Computed values

| formula | symmetry | case | theory | remark | result |
|---|---|---|---|---|---|
| quartz (silicon dioxide) | P3221 | (F_i–H_i) defect complex, charge +1, spin 1/2, about C1 symmetry, nucleus: Si with 4 O at 1.60 to 1.81 Å and 1 F at 1.63 Å, 1.81 Å from the atom with the most spin | HSE06 | HSE06, which gave the structure, may spread the hole too far | net spin on the atom (in its Voronoi cell) -0.009 electrons; net s spin on the atom (in its PAW sphere) -0.003 electrons; net p spin on the atom (in its PAW sphere) -0.005 electrons; net d spin on the atom (in its PAW sphere) -0.003 electrons |
| hydroxylated α-Al2O3(0001) with a bridging OH density of 15.3 nm⁻² | - | band of the bend of OH bonded to two Al (one mode per cell) at the reacting site before the step O-MoF5* + H2O → O-MoF4(OH)* + HF (earlier: MoF6 binds at O-H and loses F as HF), 1.4 nm² per periodic cell | GGA-PBEsol | not checked against measurements; less sure, as it couples to atoms that were held; rough, from few k-points | infrared intensity (per cell, summed over both in-plane directions) 290 km/mol |
| a-SiCN:H with 21 at.% H (modeled as Si46N32C26H28) | - | reaction Si-C + H2O → Si-OH + H-C of one molecule with one Si-C bond, lowest identified by screening such bonds | rev-vdW-DF2 on r2SCAN+rVV10 geometries | the same calculation in r2SCAN+rVV10 missed its lab check on reaction energies; the glass is a bond-switching model; this glass's gap and easiest reactions may be those of defects | reaction energy (from the free gas and the empty glass, negative if favourable) -1.62 eV |
| the gas-phase dissociative electron attachment e⁻ + SnH2(py) → SnH(py) + H⁻ | - | py: pyridine | r2SCAN-D4//ωB97X-D3(BJ) | not checked against measurements | thermochemical threshold energy at 0 K 1.88 eV |
| Cu(111) (clean surface) | - | reaction Ru(dmbd)(CO)3 → Ru(dmbd)(CO)2* + CO* (Ru(dmbd)(CO)3 = tricarbonyl(2,3-dimethylbutadiene)ruthenium) at a full inhibitor layer of pyridine (bound by pyridine → C5H4N* + ½ H2; 4.7 per nm²), in-plane cell area 1.48 nm² | rev-vdW-DF2//r2SCAN+rVV10 | not checked against measurements; from a constrained structure, not a true saddle | transition-state energy (relative to the separated reactants) 3.05 eV; activation barrier (from the adsorbed state) 3.50 eV |
| gaseous Hf(cyclo[NSiH2NHSiH2])(CH3O)(MeCp)2 | - | - | ωB97X-D3(BJ) | - | dipole moment 1.55 D |
| CHCHCCCHCHCC* dissociation into CCCHCHCC* and C2H2* on the Al/Ir-terminated IrAl(110) surface | - | - | r2SCAN+rVV10//rev-vdW-DF2 | the same calculation in rev-vdW-DF2 missed its lab check | activation barrier from the adsorbed reactant 1.46 eV |
| Al7InN8 | Cm | Ca_In defect, ordered phase of the alloy | r²SCAN | - | unpaired electrons (charge 0) 1; unpaired electrons (charge -1) 0.0 |